Simulation summary

Be5Si2N6 (C2/c) was studied in r2SCAN, where its computed energy gap equals 5.15 eV.

cubic MnFe₃Co₄ (Im-3m, No. 229) was studied in r2SCAN, where its magnetization M equals 2.36 μB/atom.